Simulation summary

With HSE03, we obtain for a film with its surfaces parallel to the (101) planes of Ti₄PtZn (approximately 9 Å thick, with Nb on the outermost Ti sites) a work function Φ of 3.58 eV.